PET-OMat-S (machine-learned potential) run on Cd2Ag3Zr3 (Pmm2) finished: min. optical phonon freq. at Γ (imag. as negative) = -55.72 cm⁻¹
PBE run on GaCuSSe (Cc), ε_biax = +1.5% in the (001) plane finished: min. optical phonon freq. at Γ (imag. as negative) = 69.15 cm⁻¹